{"compound": "triclinic Bi3RuO7", "space_group": "P-1", "method": "HSE06", "calculated minimum direct energy gap [eV]": 1.43, "D_calc [g/cm^3]": 8.73, "formation energy with respect to competing phases [meV per atom]": -11}
{"compound": "tetragonal PbLa2Te4", "space_group": "I-42d", "method": "HSE06", "calculated minimum direct energy gap [eV]": 1.78}
{"compound": "trigonal Tl3InSb2Te2Se4", "space_group": "P3m1", "method": "HSE06", "calculated minimum direct energy gap [eV]": 0.23}
{"compound": "trigonal In2GaSiS3", "space_group": "P-3m1", "method": "HSE06+D3", "calculated minimum direct energy gap [eV]": 1.64, "calculated E_gap with SO coupling [eV]": 1.64, "D_calc [g/cm^3]": 4.32, "formation energy with respect to competing phases [meV per atom]": 55}